At the r²SCAN level, monoclinic HfRbAsS (P21/m) (elements: metals) shows a formation energy of the most stable exchange antisite pair of 4.65 eV.
According to r²SCAN, Ag3Ga3Te2O12 (Ia-3d) (elements: metals) has a formation energy of the most stable exchange antisite pair of 2.04 eV.
At the r²SCAN level, orthorhombic zirconium disilicide (ZrSi2) (Cmcm) (elements: metals) shows a formation energy of the most stable exchange antisite pair of 3.83 eV.
At the r²SCAN level, cubic Bi4Ba3O12 (Im-3m) shows a formation energy of the most stable exchange antisite pair of 3.05 eV.
At the r²SCAN level, tetragonal AgThAsO (P4/nmm) (elements: metals) shows a formation energy of the most stable exchange antisite pair of 3.44 eV.
At the r²SCAN level, orthorhombic Mg24Sr5Ge18 (Cmmm) (elements: metals) shows a formation energy of the most stable exchange antisite pair of 0.81 eV.
At the r²SCAN level, cubic Ir7Ti (Fm-3m) (elements: metals) shows a formation energy of the most stable exchange antisite pair of 0.88 eV.
At the r²SCAN+rVV10 level, BaSnAs2 (I4/mcm) (elements: metals) shows a formation energy of the most stable exchange antisite pair of 2.04 eV.
According to r²SCAN+rVV10, hexagonal CdCsAs (P-6m2) has a formation energy of the most stable exchange antisite pair of 1.82 eV.
At the r²SCAN level, tetragonal GaCd2AgO4 (I-42m) shows a formation energy of the most stable exchange antisite pair of 0.49 eV.
According to r²SCAN, hexagonal PtCo3N (P63/mmc) has a formation energy of the most stable exchange antisite pair of 1.45 eV.
According to r²SCAN, orthorhombic PtLa (Pnma) (elements: metals) (remark: another defect is cheaper) has a formation energy of the most stable exchange antisite pair of 5.67 eV.
At the r²SCAN+rVV10 level, Sb4TeSe5 (P21/c) (elements: metals) shows a formation energy of the most stable exchange antisite pair of 1.42 eV.
According to r²SCAN, orthorhombic copper(I) perrhenate (CuReO4) (Pnma) has a formation energy of the most stable exchange antisite pair of 5.60 eV.
According to r²SCAN, hexagonal yttrium dialuminide (YAl2) (P6/mmm) (elements: metals) has a formation energy of the most stable exchange antisite pair of 3.44 eV.
According to r²SCAN, monoclinic Ag3Mg2O6As (Cm) has a formation energy of the most stable exchange antisite pair of 0.04 eV.